Ag2Ge2O3 (R-3m)
functional: PET-OMAD-S (machine-learned potential)
remark: without LO-TO splitting
highest zone-center phonon frequency: 663 cm-1